According to r2SCAN, BaGdSi4N7 (#186) has a Curie–Weiss temperature of -1.1 K.
At the r2SCAN+U level, MnP2O7 (#2) shows a Curie–Weiss temperature of 8.2 K.